{"compound": "AgBi2", "space_group": "P31m, no. 157", "method": "r2SCAN+D4", "mass density [g/cm³]": 10.78, "electronic density of states at the Fermi level N(EF) [per eV per atom]": 0.389}
{"compound": "rock-salt hafnium mononitride", "space_group": "Fm-3m, no. 225", "method": "DFT-r2SCAN", "area-weighted mean surface energy from the Wulff construction [J/m2]": 1.776, "percentage of total facet area from the dominant form in the equilibrium morphology [%]": 67, "flatness of the minimum-surface-energy crystal shape": 1, "crystal elongation from the Wulff construction": 1, "ΔEf (5 nm particle) [eV atom⁻¹]": -1.703}
{"compound": "SrCeN2", "space_group": "R-3m, no. 166", "system": "(10-14) slab", "method": "r2SCAN+rVV10", "E_surf [J/m2]": 0.87}
{"compound": "La3B2N3", "space_group": "P2/m, no. 10", "method": "DFT-HSE06", "E_f [eV atom⁻¹]": -1.19}
{"compound": "PuTa2Ru3", "space_group": "P4/mmm, no. 123", "system": "(001) slab", "method": "DFT-r2SCAN", "E_surf [J/m2]": 1.85}
{"compound": "CsZnP", "space_group": "P6_3/mmc, no. 194", "system": "neutral vacancy on the Zn sublattice, Zn-rich", "method": "DFT-r2SCAN", "E_form [eV]": 2.69}
{"compound": "MgVO3", "space_group": "R-3", "method": "DFT-HSE06", "E_f [eV atom⁻¹]": -2.71}
{"compound": "Ca8NiPt7F48", "space_group": "R-3", "method": "DFT-r2SCAN", "E_f [eV atom⁻¹]": -2.60}
{"compound": "GaAlN2", "space_group": "Pna2_1, no. 33", "method": "the study of doping limits (r2SCAN+rVV10, against HSE06's band edges)", "Fermi-level limit for hole doping, measured upward from the top of the valence band [eV]": 0.17, "E_CBM − E_pin for n-type doping [eV]": -0.43}
{"compound": "Sc5Cu2", "space_group": "I4/mmm, no. 139", "system": "(001) slab", "method": "DFT-r2SCAN", "electron work function [eV]": 3.69}
{"compound": "α-silver(II) sulfate", "space_group": "C2/c, no. 15", "method": "r2SCAN+rVV10", "modulus of rigidity (G) [GPa]": 24, "Young modulus [GPa]": 61}
{"compound": "Sr4RuO6", "space_group": "R-3c", "method": "DFT-r2SCAN", "E_f [eV atom⁻¹]": -2.58}
{"compound": "RhPd2", "space_group": "I4/mmm, no. 139", "method": "DFT-r2SCAN", "V/N [A^3/atom]": 14.7}
{"compound": "BaAg8Cd3Zn12Ga8S32", "space_group": "P1, no. 1", "method": "r2SCANh", "V/N [A^3/atom]": 21.6}
{"compound": "Mg40Zn7GeN32", "space_group": "Imm2, no. 44", "method": "DFT-r2SCAN", "bandgap calculated with spin–orbit coupling (SOC) [eV]": 0.40}
{"compound": "SrEuAs2", "space_group": "P-62m, no. 189", "method": "r2SCAN+rVV10", "remark": "the magnetic order is undecided", "net magnetic moment μ [μB per atom]": 0.00}